When Au substituting for Al at the Al core of a 30° Shockley partial in aluminum antimonide (AlSb) (No. 216) (Burgers vector 1/6⟨112⟩, line along ⟨110⟩, glide plane (111), core structure: glide set, with its core atoms paired along the line, one defect per 17.5 Å of line) is calculated with r²SCAN, the distance from Au to its nearest atom (at the core, charge 0) is 2.53 Å, the Löwdin charge of Au (at the core, charge 0) is 0.56 e, the distance of its best site from the core's centre (charge 0) is 0.6 Å and the excess Voronoi volume of its best site in the clean core (charge 0) is -2.9 %.